DFT results

* Cs2NaWF6 (Fm-3m), Ba substituting for Cs, 1 in 6: SOGGA (remark: doubtful: it includes the strain energy of another functional's geometry) ΔE_sub -0.39 eV
* Ta8Zn, (110) film, about 14 Å thick, with Zr for the outermost Ta: DFT-r2SCAN work function 4.44 eV
* rhombohedral GaO₃Sc (R3), tin replacing scandium (site 1 of 2), on 1 of 8 sublattice sites: DFT-HSE06 length of lattice vector a 5.170 Å, length of lattice vector c 14.71 Å, mean distance between the dopant and its 6 nearest neighbours 2.239 Å, relative change in mean atomic volume 0.795 %
* (101̄0) trigonal Co₄MoNb surface (P3̄m1), 8.1 Å slab: DFT-PBEsol work function 4.37 eV